{"formula": "Si(110), with one H on each top Si atom, then modified (H replaced by F: 0.8 per nm²)", "case": "recoil ejection of SiF from the surface, kick along the outward normal to the group SiF as a whole, which has 3 Si-Si bonds to the surface and whose Si lies 1.31 Å below the highest atom, 1.25 nm² cell at 0 K, one trajectory after a recoil of 10.1 eV", "xc": "r2SCAN molecular dynamics", "perpendicular kinetic energy E⊥ of SiF at 8.34 fs [eV]": 9.12, "perpendicular kinetic energy E⊥ of SiF at 17.1 fs [eV]": 7.20, "perpendicular kinetic energy E⊥ of SiF at 27.6 fs [eV]": 5.02, "perpendicular kinetic energy E⊥ of SiF at 39.6 fs [eV]": 3.42, "perpendicular kinetic energy E⊥ of SiF at 53.1 fs [eV]": 2.38, "perpendicular kinetic energy E⊥ of SiF at 71.1 fs [eV]": 1.57}